Computed values

[GGA-PBEsol] MgS2 [R-3m], (11-20) surface, 9.8 Å film: surface energy = 0.65 J/m2
[GFN1-xTB (tight binding)] B6N3As2P [Cm]: calculated Eg = 1.37 eV
[PBE+D3(BJ)] Sn2Pt2S7Se [Cm]: conduction-band effective mass = 0.45 m_e
[GGA-PBE] In2GaAlSb4 [Cm], (010) surface, 6.8 Å film: ionisation energy = 4.68 eV